Calculations on orthorhombic TiCu2Rb2Se4 in C222, No. 21 with r²SCAN+rVV10 yield an E_form of -1.1 eV atom⁻¹.